r2SCAN+rVV10//rev-vdW-DF2 predicts that the reaction [CH3][N]1[Si]2[N]([CH3])[C]12[CH3]* → cyclo[C(CH3)N(CH3)SiN(CH3)]* on Ni/Si-terminated NiSi(010) (axes b < a < c) (remark: not checked against measurements) has an energy change of the surface reaction, each species adsorbed on its own of -0.05 eV.

RPBE//r2SCAN+rVV10 gives the removal of one surface atom as WBr5(g) on W(110) slab, initially bare, with Br surface coverage of 10.6 atoms per square nanometre (A = 0.85 nm² per surface cell) (remark: not checked against measurements; an upper bound) a lowest-energy removal cost among the sites examined, any ligands taken off the surface of 1.63 eV.

r2SCAN molecular dynamics predicts that one impact of a neutral 25 eV Ar atom on Si(100)-(2×1), with one H on each dimer atom, after adding 5.1 HCl per nm² (0° incidence (along the normal), aimed 0.1 Å from the top Si atom, passing an Cl 1.1 Å above the top at 1.65 Å and an Si at the top at 0.10 Å, slab temperature 0 K, depths from the uppermost host atom, positive into the slab) (remark: one trajectory, not a mean) has a slab KE at t = 1.2 fs of 0.00 eV, a slab KE at t = 7.1 fs of 0.00 eV, a slab KE at t = 13 fs of 0.01 eV, a slab KE at t = 19 fs of 0.24 eV, a slab KE at t = 26.9 fs of 2.93 eV and a slab KE at t = 31.5 fs of 7.00 eV.

optB86b-vdW on r2SCAN geometries gives ruthenium-site osmium (Os_Ru) in RuTi (Pm3̄m) (chemical potentials bounded by the elemental phases or spontaneous vacancy formation, competing compounds not considered) (remark: not checked against measurements) a dissolution energy of Os from bulk Os (Ru-rich) of 0.07 eV and a dissolution energy of Os from bulk Os (Ti-rich) of -1.46 eV.

HSE06-D3(BJ)//r2SCAN+rVV10 predicts that the etch step *Ga + *NH2 + HCl(g) + H2O(g) → *Ga-Cl + H2O(g) + NH3(g) (HCl turning NH2 into NH3, with H2O as the proton's relay) on GaN(0001), with NH2 on three in four of the top Ga atoms and NH3 on the rest (1.05 nm² cell) (remark: not checked against measurements; the polar slab has an unscreened field; the saddle may be that of another motion) has an E_act relative to an intermediate state of 1.19 eV, a TS energy relative to separated reactants of -0.31 eV and an E_TS − E_products(ads) of 1.54 eV.

r2SCAN ΔSCF on r2SCAN+rVV10 geometries gives a C atom (bonded to H and 2 C; one of 4 alike) of intact adsorbed HfCp(NMe2)3 on CoSi₂(111) without adsorbates, its outer trilayer consisting of one Co plane between two Si planes (coverage 0.91 × 10¹⁴ cm⁻²) (remark: not checked against measurements; partly dissociated, with a bond stretched by over 18%; the hole is probably overscreened in this small cell; a charge-transfer final state, so the main line may lie higher) a core-level C 1s binding-energy shift (relative to C bonded to H, 2 C and Hf in gaseous HfCp(NMe2)3, after adding the adsorbate-free surface's work function) of -0.63 eV and a final-state (screening) part of the C 1s shift (relative to C bonded to H, 2 C and Hf in gaseous HfCp(NMe2)3, after adding the adsorbate-free surface's work function) of -1.19 eV.

ωB97M-V/C-PCM//B3LYP-D4 gives the breaking of the Sn-O bond in a cluster model of SnO₂, Sn(OH)₃-OSn(OH)₃, on reaction with OH⁻ in the aqueous phase (hydrolysis reaction, 4 additional explicit waters, etchant concentration 1 mol/L) (remark: this method missed its lab check; includes the metal's uptake of water; the metal may hold too few waters; forms with a further bridge, which can be much lower, were left out) a ΔG of the reactant complex vs. separated reactants (25 °C) of -177.9 kJ/mol, a Gibbs energy of activation Δ‡G from separated reactants (tin–oxygen bond cleavage, T = 25 °C) of -128.2 kJ/mol and a Gibbs energy ΔG of the post-reactive complex relative to the reactants at infinite separation (25 °C) of -149.9 kJ/mol.

r²SCAN predicts that m-Hf₀.₅Zr₀.₅O₂ (space group P21/c) with substitutional Sc at 6.25% of cation sites and Cl at 3.12% of anion sites (σ = 0, single SQS configuration, Hf₁₅Zr₁₅Sc₂O₆₂Cl₂) (remark: not checked against measurements) has an energy relative to the polar orthorhombic Pca2_1 phase of -58.3 meV per formula unit.

HSE06 ΔSCF on r2SCAN+rVV10 geometries gives a Cl atom (in ClF2; bonded to 2 F, and to O of the surface) of reacted ClF3 (split into ClF2 (on O and Zn) and F (on Zn)) on (0001) face of wurtzite-structure ZnO after hydroxylation, carrying 5.6 OH bridges per nm² (coverage 0.92 × 10¹⁴ cm⁻²) (remark: its lab check passed, but had no case like this; the slab has an unscreened polarization field; the slab's own field lowers the top's lines by roughly 0.2 eV against the substrate's; other products may be lower; less sure, as electrons probably drifted into a level that the hole pulls down) an E_B(Cl 2p3/2) (adsorbate-free surface E_vac = 0, calibrated to one experimental line) of 207.25 eV.

RPBE-D3//r2SCAN+rVV10 gives CH₄ adsorbed on hydroxylated m-ZrO₂(001), 7.5 bridging OH nm⁻² (adsorbed as the whole molecule, 0.93 per square nanometre) (remark: not checked against measurements) a ΔE_ads (negative means binding) of -0.25 eV.

r2SCAN+rVV10 gives an isolated In adatom at the B-type step (triangular microfacet) on Au(111) (remark: this method missed its lab check on metal adatoms) an adsorption energy at the base of the step, with respect to an isolated atom (negative means binding) of -3.635 eV.

r2SCAN with semicore states predicts that an O atom (bonded to 2 In and 2 Zn at 1.90 to 2.22 Å) in a-InGaZnO (In:Ga:Zn = 1:2:1) (quenched structure 5, no defects) (remark: such values missed their lab check; a learned potential made the glass; the sign means little, as η is near 1) has a ¹⁷O NMR quadrupolar coupling parameter C_Q of -1.28 MHz.

HSE predicts that gallium-site lithium (Li_Ga) in GaP (charge -1, spin 1/2, about C3v symmetry, nucleus: Ga with 4 P at 2.34 to 2.38 Å, 2.34 Å from the atom with the most spin, mean of 3 alike) (remark: the isotropic part lacks core polarization) has a ⁶⁹Ga principal hyperfine coupling constant (smallest in magnitude) of -48.5 MHz, a ⁶⁹Ga principal hyperfine coupling constant (second largest in magnitude) of -54.2 MHz and a largest-magnitude principal value of the ⁶⁹Ga hyperfine tensor of -57.9 MHz.

a mean-field microkinetic model on r2SCAN+rVV10//rev-vdW-DF2 (worse than guessing on published processes) gives thermal ALD of Ni2Al3 on Al-terminated Ni2Al3(10-11) from Ni(CH2CHCH2)2, then AlH3(N(CH3)3) (doses: 10 Pa for 2 s then 100 Pa for 10 s, with 5 s purges) (remark: this model missed its lab check; growth from the precursor alone may be false; the precursor already loosens a ligand as it lands; the model has no sink for the precursor's carbon, so any that stays limits growth; the cycles deposit an excess of the co-reactant's metal, off the film's composition, with solid C favoured; the co-reactant alone keeps depositing its own metal) a net per-cycle Al growth at 100 °C of 33 atoms/nm² and a net per-cycle Ni growth at 100 °C of 0.98 atoms/nm².

HSE predicts that Ga on Si's site near the interface of SiO2 on the polar faces of Al0.25Ga0.75N (1.2 Å into the amorphous SiO2 from interface 2, the N face, (000-1), of Al0.25Ga0.75N against SiO2, at a site bonded to 1 N + 3 O, Fermi level at the VBM of Al0.25Ga0.75N, against α-Ga and Si) (remark: one site in one model; a hybrid's energy for a metal is a doubtful reference; not checked against measurements) has an E_f (q = 0) of 4.10 eV and an E_f (q = -1) of 4.82 eV.

r2SCAN+rVV10 gives molybdenum in an interstitial position (Moᵢ) in Bi₃SbTe₆ (R3̄m) (atomically ordered alloy) (remark: this charge state isn't settled) a Bader charge on Mo for defect charge state q = +2 of 0.79 e, a Bader charge on Mo for defect charge state q = +1 of 0.73 e and a Bader charge on Mo for defect charge state q = 0 of 0.56 e.

r²SCAN predicts that a vacancy of Te next to a vacancy of Te in zinc-blende CdTe (F-43m) (charge +2, atom: Te with 4 Cd at 2.78 to 2.92 Å, 4.6 Å from the defect) has a net Bader charge on Te in the ground state of -0.59 e and a Δq_Bader(Te) relative to the pristine bulk of 0.01 e.

ωB97X-D3(BJ) gives the metathesis reaction Pt(CH₃)Cl(CO)₂ + Al(CH₃)₃ → Pt(CH₃)₂(CO)₂ + Al(CH₃)₂Cl in the gas phase a Pt-C distance (new bond, first product) of 2.09 angstrom, a Mayer bond order of the new Pt-C bond in the first product of 0.88, a Hirshfeld stockholder charge on the first product's platinum atom of 0.27 e, a new Al–Cl bond length in the second product of 2.11 angstrom, a second-product Mayer bond order for the newly created Al–Cl bond of 1.14 and a Hirshfeld charge of the aluminum atom in the second product of 0.58 e.

r²SCAN gives an O atom (bonded to 2 In and 1 Ga; 3.63 Å from the defect) at an O vacancy (charge 0; the missing O was bonded to 1 In and 2 Ga; nearest metals Ga at 1.3 Å, Ga at 1.4 Å, In at 2.6 Å, Ga at 3.3 Å and In at 3.7 Å) in amorphous InGaO_x (In/Ga = 1/5) (remark: not checked against measurements; a learned potential made the glass; with the core hole its sign may differ) an O 1s BE shift (initial state only) vs. mean O BE of the defect-free film of -0.43 eV and an O 1s BE shift (initial state only, same atom, defective minus pristine) of 0.04 eV.

r2SCAN on HSE06 geometries gives the zirconium–hafnium complex (Zr_Si–Hf_Si) in α-quartz SiO₂ (charge -1, spin 1/2, about C1 symmetry, nucleus: Zr with 4 O at 1.97 to 2.00 Å, part of the defect and with the most spin) (remark: hardly checked against measurements for such a metal; a lower, rearranged state exists; the orbital term is left out, and may be large; the isotropic part lacks core polarization; in a test radical the isotropic part was over 25% off the all-electron value) a b(⁹¹Zr) (axial hf coupling, A∥ = a + 2b) of -10.6 MHz.

r2SCAN+rVV10 predicts that a zero-bias junction of FE Hf₀.₅Zr₀.₅O₂(001) (Pca2_1) with Ti-terminated TiN(111) on both sides (8 cation planes thick, ordered alloy, rock-salt TiN strained to fit the film, abrupt single-domain model, polarization counted from cubic fluorite, polarized from bottom to top, with one O vacancy between cation planes 2 and 3 from the bottom, on a site that is fourfold in the bulk, one per 79 Å², neutral cell) (remark: not checked against measurements; the film became distorted at an interface) has an uncorrected vacancy formation energy referenced to O₂ at 0 K of 6.56 eV, an excess Bader electron count due to the defect, summed over the bottom electrode's own atoms of 0.01 and a number of electrons donated by the defect to the top electrode's own atoms (Bader analysis) of -0.01.

TASK gives the Ti_Si defect near the polar-face SiO₂/4H-SiC interface (interface 2: SiO₂ on C-face 4H-SiC(0001̄), depth in SiC: 1.3 Å, nearest neighbors of site: 4 C) (remark: one site in one model; includes a wider rearrangement of the stack; its depth differs with its charge) an E_t − E_v (0/-2), 4H-SiC of 2.38 eV.

r2SCAN+rVV10 gives a C atom (bonded to 3 H and N; C-N 1.47 Å; one of 5 alike) of intact adsorbed Al(NMe2)3 on bare Ir(111) (coverage 0.98 per nm²) a shortest C–H bond of 1.09 angstrom, a largest bond length d(C–H) of 1.10 angstrom and a z coordinate relative to the highest non-hydrogen atom of the slab without adsorbate of 2.9 angstrom.

RPBE//r2SCAN+rVV10 gives the reaction Ti* + 2 Al(C2H5)3(g) → [2 Al in Ti's place, with 2 C2H5 adsorbed]* + Ti(C2H5)4(g) at a top Ti atom (originally bonded to 5 O) on (110) face of rutile TiO₂ without adsorbates (A = 1.15 nm² per surface cell) (remark: not checked against measurements; a state may be metastable; sensitive to the slab's thickness; the new atom lies far from the old one's site) a ΔE_conv of -0.56 eV.

HISS gives N_O defect near the interface between amorphous HfO₂ and the amorphous In₃GaZn₂O₈ beneath it (distance to interface 1 = 2.6 Å, in a-In₃GaZn₂O₈, nearest neighbors 3 × In, 1 × Zn) (remark: one site in one model; shallow levels aren't counted; includes a wider rearrangement of the stack; a more oxidized form may be more stable; its depth differs with its charge) a thermodynamically stable charge state with E_F at the valence band maximum of amorphous In₃GaZn₂O₈ of 5 e and a defect charge state with the Fermi level at the conduction band edge of amorphous In₃GaZn₂O₈ of -1 e.

r2SCAN + harmonic transition-state theory predicts that a Si dangling-bond defect (nearest neighbors: two O, one Si) near the Si₀.₇₅Ge₀.₂₅(110)/SiO₂ interface with the Si₀.₇₅Ge₀.₂₅ epitaxially strained to Si (1.4 Å into the amorphous SiO2 from interface 1, total charge 0, reaction: Si• + H2S → Si-SH + H) (remark: one path at one site in one model; the bonds that change differ from those named; the released atom ends up bonded, not free; may include a change elsewhere in the stack; only H's modes are counted; no tunnelling; not checked against measurements) has a hydrogen/deuterium rate ratio of the back reaction at 125 °C of 2.4 and a hydrogen/deuterium rate ratio of the back reaction at 400 °C of 1.8.

r2SCAN on r2SCAN+rVV10 geometries gives the reaction Si-C + H2S → Si-SH + H-C of one molecule with one Si-C bond in H-free amorphous silicon oxycarbide with 9 at.% C (Si₄₂C₁₀O₆₄ model) (Si–C site (1.97 Å, chosen for a low product energy): attacked Si bonded to 3 O, 1 C, leaving C to 4 Si, angles 100°, 110°, 111° relative to the bond) (remark: barely checked against measurements; the glass is a bond-switching model; probably about 0.2 eV too low, to judge by coupled cluster on molecules; the highest of 2 saddles) a ΔE‡ (relative to the separated gas molecule and glass) of 2.13 eV and an activation energy E_a from the lowest-energy pre-reaction state at the bond of 2.28 eV.

GGA-PBEsol predicts that a 3-atom antimony cluster on oxygen-covered Ru(0001) (1/4 monolayer, hcp hollows, 2×2) (lowest-energy isomer identified, without surface reaction) (remark: the same calculation in r2SCAN+rVV10 missed its lab check) has a binding energy per atom relative to isolated adatoms (positive = bound) of -0.02 eV and an average energy per atom needed to remove all atoms of the cluster from the surface to vacuum as free atoms of 4.37 eV.

DD-r2SCAN predicts that lanthanum-site chromium (Cr_La) in hexagonal La₂O₃ (P3̄m1) (spin state with total moment 1 μB for defect charge +2 and 2 μB for defect charge +1) has a (2+/+) double donor level above the valence band of 1.52 eV and a (2+/+) double donor level below the conduction band of 4.52 eV.

rev-vdW-DF2 on r2SCAN+rVV10 geometries gives one manganese atom on an unsupported 1H-MoSe₂ monolayer with two neighbouring columns of selenium removed (remark: the same calculation in r2SCAN+rVV10 missed its lab check) an E_b at the lowest-energy site, relative to the free atom (positive = bound) of 3.55 eV and a ΔE_min (ref. adatom on pristine sheet) of -2.94 eV.

rev-vdW-DF2 predicts that Cl-precovered Rh(211) (5.6 Cl per nm²) with adsorbed HCOO (lateral cell area: 1.07 nm²) has a net charge of the adsorbed species by Bader analysis of -0.50 e, an adsorption-induced work function shift Δφ of -0.25 eV and a harmonic ν_max of the adsorbate of 2947 cm-1.

HSE06 (relaxed in HSE06) predicts that Cl interstitial in amorphous Ga-Zn-O (Ga:Zn = 1:2) (average over sites, Fermi energy at the conduction band bottom, with respect to ½Cl₂) (remark: a learned potential made the glass; not checked against measurements) has an E_f (q = -1) of -1.62 eV.